- reaction Rh(cod)(Cp)* + O* → Rh(cyclo[CH2CH2CHCHCH2CHCHCH])(Cp)* + OH* on Rh(111) precovered with 7.6 O per nm², 1.57 nm² cell, cod: 1,5-cyclooctadiene: RPBE//rev-vdW-DF2 (remark: the layer rearranges into a higher form than its reference, and a lower one may exist; the search may have missed a lower arrangement of the layer) activation barrier from the separately adsorbed reactants 0.57 eV
- H<sub>2</sub>O on the bare GaAs(110) surface, 0.74 intact molecules per nm²: r2SCAN+rVV10 (remark: this method missed its lab check) adsorption energy (negative if bound) -0.97 eV
- diamond cubic silicon, C–Zn complex (C<sub>Si</sub>–Zn<sub>Si</sub>), 0 charge state, C_3v configuration: HSE06 at r2SCAN's lattice (remark: another spin is lower in r2SCAN) mean distance from C to 3 Si neighbours (for the defect's C, 64-site cell, one k-point) 1.954 Å
- gas-phase dissociation SiPhCl3⁺ → SiCl3 + Ph⁺: ωB97M-V//ωB97X-D3(BJ) (remark: not checked against measurements) dissociation energy at 0 K 3.27 eV
- reaction of surface-bound MoO(NH<sub>2</sub>)Cl<sub>4</sub> with one hydrogen adatom that leaves MoO(NH<sub>2</sub>)Cl<sub>3</sub> and HCl adsorbed on the Mo/N-terminated (001) face of beta-phase Mo<sub>2</sub>N: optB88-vdW//rev-vdW-DF2 (remark: the same calculation in rev-vdW-DF2 missed its lab check; a much lower path may exist; only an estimate, as no saddle converged) activation barrier from the separately adsorbed reactants 1.21 eV
- cubic ruthenium aluminide (RuAl) in Pm-3m, (301)-oriented surface, unreconstructed, vicinal to Al-ended (100), second lowest-energy edge termination in PBEsol at midway chemical potentials, whose least coordinated atom is Al with 8 neighbours, with 0.5 fewer Al atoms per period than the crystal and its terraces would have: RPBE on rescaled PBEsol geometries (remark: not checked against measurements) surface energy (chemical potentials midway between the pure elements' limits) 1.62 J/m²
- amorphous mixed oxide of indium, gallium and zinc in the atomic proportions 5:1:3, O atom (bonded to 4 In at 2.15 to 2.22 Å) (the highest in coupling of 3 such), defect-free quenched configuration #1: LAK on r2SCAN geometries (remark: such values missed their lab check; a learned potential made the glass) quadrupole coupling C_Q of ¹⁷O 2.56 MHz
- reaction Mo(N(CH3)2)4* → Mo(N(CH3)2)3* + N(CH3)2* on Si-terminated tetragonal MoSi2(112) precovered with 15.7 Si per nm², periodic surface cell of 1.65 square nanometres: r2SCAN+rVV10//rev-vdW-DF2 (remark: the same calculation in rev-vdW-DF2 missed its lab check on clean surfaces' barriers; the surface itself rearranges; the layer rearranges into a lower form than its reference; an adsorbed state may be short-lived; the barrier may be too high, as the path starts above the reactants' lowest state; the search may have missed a lower arrangement of the layer; the layer is metastable) activation barrier from the adsorbed reactant 0.69 eV
- AlH(N,N′-dimethylacetamidinato) adsorbate on Al/Ni-terminated NiAl(110), Me-amd: N,N'-dimethylacetamidinate: rev-vdW-DF2 net Bader charge on the adsorbate 0.71 e, work function change on adsorption (one adsorbate per 0.94 nm²) -1.65 eV, highest harmonic wavenumber of the adsorbate 3053 cm-1
- cubic iridium (Ir) in Fm-3m, interstitial N at the coherent twin boundary on (111): PBEsol on r2SCAN geometries (remark: not checked against measurements) segregation energy (on the lowest site in the fault, negative if bound) -0.021 eV
- amorphous In-Ga-Zn oxide (In:Ga:Zn = 2:1:2), O atom (bonded to 1 In, 1 Ga and 2 Zn; 3.24 Å from the defect) at interstitial H (charge -1; as a hydroxyl; nearest metals Zn at 2.3 Å, Ga at 2.5 Å, Ga at 2.5 Å, Zn at 2.6 Å and Zn at 2.8 Å): LAK on r2SCAN geometries (remark: such values missed their lab check; a learned potential made the glass; metals trap two of the electrons, and in HSE06 such forms are almost never as stable as charge +1) quadrupole coupling C_Q of ¹⁷O 1.45 MHz
- the gas-phase dissociation Sn(dmamp)⁻ (rearranged) → Sn⁻ + dmamp, dmamp: 1-dimethylamino-2-methyl-2-propoxo: ωB97M-V//ωB97X-D3(BJ) (remark: not checked against measurements) dissociation energy at 0 K 3.03 eV